Gd2P3Th (Immm, No. 71)
functional: r2SCAN meta-GGA
electric field gradient (EFG) Vzz at gadolinium nuclei: -0.62 ×10²¹ V/m²
ηQ(Gd): 0.94
magnitude of the Gd quadrupole coupling constant: 19.1 MHz
highest Gd NQR frequency: 10.9 MHz
electric field gradient (EFG) Vzz at thorium nuclei: 2.33 ×10²¹ V/m²
ηQ(Th): 0.51

Tl2AsHSe4 (P1)
functional: r2SCAN+rVV10
shortest H–Se bond length: 1.48 Å
shortest As–Se bond length: 2.32 Å
shortest Tl–Se bond length: 3.11 Å

Ga4MgPt3Sr2 (P-4m2, No. 115)
functional: r2SCAN meta-GGA
interband imaginary permittivity ε″ at 0.5 eV: 74
interband imaginary permittivity ε″ at 0.75 eV: 44
interband imaginary permittivity ε″ at 1 eV: 36
interband imaginary permittivity ε″ at 1.25 eV: 23
interband imaginary permittivity ε″ at 1.5 eV: 18
interband imaginary permittivity ε″ at 2 eV: 13

Al3AuTa2 (P6_3/mmc, No. 194)
functional: r2SCAN meta-GGA
mean Bader basin volume V_Bader of Ta: 18.3 Å³
mean Bader basin volume V_Bader of Au: 27.3 Å³
mean Bader basin volume V_Bader of Al: 8.7 Å³

YCdCr2O8 (I-4m2)
functional: r2SCAN+U
occupation n_4d per Y atom: 1.1
occupied Y 4d band center relative to the Fermi level: -4.91 eV
occupation n_4d per Cd atom: 9.9
occupied Cd 4d band center relative to the Fermi level: -8.16 eV
occupation n_3d per Cr atom: 3.9
occupied Cr 3d band center relative to the Fermi level: -5.63 eV

CsK2S4Sb (I-42m, No. 121)
functional: r2SCAN+rVV10
electric field gradient (EFG) Vzz at sulfur nuclei: 19.4 ×10²¹ V/m²
ηQ(S): 0.10
magnitude of the S quadrupole coupling constant: 32.5 MHz
highest S NQR frequency: 16.3 MHz

Mn2VCl6 (C2/m)
functional: r2SCAN+U+rVV10
magnitude of the V quadrupole coupling constant: 0.518 MHz
highest V NQR frequency: 0.111 MHz

GaRh2Zn (P4/mmm, No. 123)
functional: r2SCAN meta-GGA
real part of the dielectric function at 633 nm: 1.6
ε″(633 nm): 16